## Ni2PdY4Zn [R-3m, rhombohedral]
HISS+SOC results
average volume per atom: 20.8 Å³/atom

## Sr2CdSb2 [Cmc21], on the lattice of Ba2CdSb2
LDA results
theoretical lowest direct band-gap energy E_dir: 0.332 eV

## Ca3O6Ta [C2/m, monoclinic]
MS-PBEl results
DOS within ~0.2 eV of EF: 0.900 states/eV per atom

## B4Ga3N4P3 [R3m, rhombohedral]
r2SCAN+rVV10 results
DOS within ~0.4 eV of EF: 0.087 states/eV per atom

## Cd3PbS3Se [Amm2, orthorhombic]
TASK results
orientationally averaged effective hole mass (harmonic average): 1.005 m₀
50th-percentile optical transition energy: 6.559 eV

## CH3F2NOS [P-1, triclinic]
r2SCAN+D3(BJ) results
wavenumber of the lowest-lying optical phonon at the Brillouin zone centre (negative if imaginary): 37.48 cm^-1

## Cl6Cr [P-31m, trigonal], on the lattice of MoCl6
mTASK results
net magnetization: 0.00 Bohr magnetons per atom

## Br6ScTi [R-3, rhombohedral]
optB88-vdW results
formation energy per atom: -1.85 eV atom⁻¹

## ordered MoSe1.5Te0.5 [R3m, rhombohedral]
rVV10 results
formation energy per atom: -0.47 eV atom⁻¹

## 1T-PtS2 [P-3m1, trigonal]
HSE06+D3 results
remark: doubtful: two programs disagree under rVV10
unit-cell parameter c: 5.121 Å
experiment: c = 5.019 Å (CdI2 type)

## Ca4MgO6Sr [C2/m, monoclinic]
SevenNet-0+D3(BJ) (machine-learned potential) results
formation energy per atom: -2.98 eV atom⁻¹

## ordered Mg0.25Zn0.75CN2 [R-3m, rhombohedral]
HSE06 results
K0: 115 GPa

## MgZn5S3Te3 [P3m1], +1.5% uniaxial strain along [11-20]
PBEsol results
CBM effective mass: 0.13 m₀

## Al4As3In2P3 [P3m1, trigonal], +1.5% biaxial strain in the (0001) plane
PBEsol results
average volume per atom: 23.8 Å³/atom

## BNH2 [P43212], at 1.5 GPa
rVV10 results
CBM effective mass: 1.37 m₀

## In3Ni4Ti [I4/mmm, tetragonal], on the lattice of TiRh4In3
LDA results
DOS within ~0.2 eV of EF: 0.615 states/eV per atom

## Co2Fe3Ni2 [R3m, rhombohedral], on the lattice of Co2Pd3Ni2
PBEsol results
avg. NN distance rNN: 2.554 Å
average of the 12 shortest interatomic distances from the Fe site: 2.608 Å

## F8Ga2Zr [C2/m, monoclinic], on the lattice of TiGa2F8
HSE06 results
theoretical band gap: 5.31 eV

## ordered Zr0.5Ti0.5Ir3 [Fm-3m, cubic], +1.6% uniaxial strain along [001], other dimensions held
r2SCAN results
DOS within ~0.2 eV of EF: 0.714 states/eV per atom
E_strain: 5.114 meV atom⁻¹
axial stress under uniaxial loading (tensile positive): 6.911 GPa

## GaSr2Te4 [P21/m, monoclinic]
PBEsol results
formation energy per atom: -1.04 eV atom⁻¹

## MoB [I41/amd]
PBEsol results
elastic stiffness c33: 589.5 GPa
elastic stiffness c44: 228.8 GPa
ν_VRH: 0.228
longitudinal wave velocity of the polycrystalline aggregate: 8.437 km s⁻¹
polycrystalline shear wave velocity: 5.008 km s⁻¹
θD from elastic constants: 762.4 K
experiment: MoB (phase not stated): Debye temperature 553 K (calorimetric, low-temperature specific heat)

## Hf3Te [I-4, tetragonal]
HISS results
theoretical band gap: 0.00 eV

## CdCu2GeSe4 [Fmm2, orthorhombic]
r2SCAN results
average volume per atom: 23.1 Å³/atom

## ordered W0.5Mo0.5P1.25As0.75 [Cm, monoclinic]
SCAN results
DOS within ~0.4 eV of EF: 0.190 states/eV per atom